{"compound": "Sr(VO)₂(PO₄)₂", "space_group": "Fdd2", "method": "r2SCAN+U", "E_f [eV atom⁻¹]": -2.73}
{"compound": "2H-MoS2", "space_group": "P63/mmc", "system": "O on S's site next to a vacancy of S", "method": "r²SCAN", "binding energy ((O(S)-V(S))[0] formed from O(S)[0] + V(S)[0], energy released on pairing) [eV]": 0.10, "binding energy ((O(S)-V(S))[1-] formed from O(S)[0] + V(S)[1-], energy released on pairing) [eV]": 0.10}
{"compound": "SrTiSiO₅", "space_group": "C2/c", "system": "Al-for-Si substitution, at the defect's most favorable μ limit", "method": "r2SCAN with HSE06 band edges", "defect formation energy E^f for a mid-gap Fermi level [eV]": 0.68}
{"compound": "Li4WO5", "space_group": "P-1", "system": "interstitial W", "method": "HSE", "transition level (5+/6+) above Ev [eV]": 2.43, "transition level (5+/6+) below Ec [eV]": 2.63, "transition level (4+/5+) above Ev [eV]": 2.63, "transition level (4+/5+) below Ec [eV]": 2.43, "transition level (3+/4+) above Ev [eV]": 3.07, "transition level (3+/4+) below Ec [eV]": 1.98}
{"compound": "SrSc₂F₈", "space_group": "C2/m", "system": "Zr-for-Sc substitution, at the defect's most favorable μ limit", "method": "r2SCAN with HSE06 band edges", "remark": "further charges may be stable", "defect formation energy of the +1 charge state for EF at the valence band edge [eV]": -6.41, "defect formation energy of the 0 charge state for EF at the valence band edge [eV]": 0.45}
{"compound": "m-ZrO₂", "system": "F at an interstitial site paired with a N-for-O substitution", "method": "r²SCAN", "remark": "N_O–F_i(0) can rearrange into a lower defect; N_O–F_i can rearrange into a lower defect", "metastable donor level (0/1+) above Ev [eV]": 0.12, "metastable acceptor level (1-/0) above Ev [eV]": 2.08}
{"compound": "SrAgSF", "space_group": "P4/nmm", "system": "(101) surface, ending in Sr over AgF, from the bulk band edges", "method": "r²SCAN", "electron affinity χ [eV]": 1.79}
{"compound": "Mn2CoSn", "space_group": "Imm2", "system": "neutral Sn vacancy, Sn-rich", "method": "r²SCAN", "remark": "ends as Co on Sn's site beside a vacancy of Co", "formation energy before geometry optimization [eV]": 1.95, "change in total magnetization [μB]": 0.6}